r2SCAN+rVV10 predicts that the band of the wag of NH2 bonded to Hf (mixed with the Hf-N stretch of NH2 bonded to Hf; one mode per cell) at the reacting site after the step O-HfCl3* + NH3 → O-HfCl2(NH2)* + HCl (earlier: HfCl4 binds at O-H and loses Cl as HCl) on α-cristobalite SiO2(101) with 4.9 single silanols per nm² (1.6 nm² cell) (remark: not checked against measurements; the product may have lower forms; less sure, as it couples to atoms that were held) has an infrared intensity (per cell, field normal to the surface) of 32 km/mol.
DFT-PBEsol predicts that the band of the rock of CH3 bonded to Si (mixed with the antisymmetric Si-C stretch of CH3 bonded to Si; the 3rd highest in wavenumber of 3 such; 3 modes per cell) at the reacting site after the step Si-H* + SiMe3(NMe2) → Si-SiMe3* + HNMe2 on Si(111):H with one H on every atop site (1.2 nm² cell) (remark: not checked against measurements; the product may have lower forms; rough, from few k-points) has an infrared intensity (per cell, summed over both in-plane directions) of 10 km/mol.